HSE06+rVV10 on r²SCAN+rVV10 geometries run on Zr single atom on pristine 1H-phase MoS₂ monolayer, free-standing, where it lands, in a periodic sheet of 81 atoms finished: highest filled level relative to the vacuum (on the atom's side) = -4.71 eV, lowest empty level relative to the vacuum (on the atom's side) = -3.72 eV